RPA@r²SCAN gives monoclinic LiNa3Cs2F6 (space group C2, no. 5) a ΔH_mix relative to CsNa2F3 (Immm) and CsLi2F3 (Immm) of 7.1 meV atom⁻¹.
r2SCAN meta-GGA gives CsNaLiF3 (space group I4mm) (remark: doubtful: the cell and its end members may not have kept one structure) a ΔH_mix relative to CsNa2F3 (Immm) and CsLi2F3 (Immm) of 9.127 meV atom⁻¹.